Computed values

Crystal	Symmetry	System	Theory	Remark	Magnetic moment [μB/atom]
TiFeCoGa	F-43m	(110) surface, 8.1 Å film	DFT-PBEsol	-	0.2
Hf2FeCu(1 1 0)	P4/mmm	6.6 Å film	HSE12	-	0.1
LaTa2Fe3(1 1 0)	P4/mmm	4.3 Å film	optPBE-vdW	-	0.4
FeTeO3F	P21/c	-	r2SCAN+rVV10	not the ground state	0.8
Ta5Fe(1 0 1)	P4/mmm	9.1 Å film	DFT-r2SCAN	-	0.2
CoCu	R-3m	-	TASK	-	0.9
V2TiO5	Cmcm	(001) surface, 14.6 Å film	DFT-HSE06	-	0.5
PuIn	P4/mmm	-	HISS	-	2.8
Mo3MnAl2C2	P3m1	(11-20) surface, 4.4 Å film	HISS	-	0.5
Cr3W3Pt2	R32	-	DFT (LDA)	-	0.2
La3CoGa3Ge2(10-10)	P-62m	18.6 Å film	SOGGA	-	0.0
Rh5Zn	-	slab cut parallel to the (101) plane, about 10 Å thick ({331} on the underlying cubic axes), with Co for the outermost Rh	DFT-HSE06	-	0.7
Mg4NiO5(1 0 0)	C2/m	12.8 Å film	DFT-r2SCAN	-	0.2
Np2Rh2In(1 0 0)	P4/mbm	7.5 Å film	DFT-PBEsol	-	1.4
Rb2LiCrBr6(10-10)	P-3m1	6.3 Å film	DFT-PBEsol	-	0.3
Pt5PdNi6	Immm	-	DFT-PBEsol	-	0.5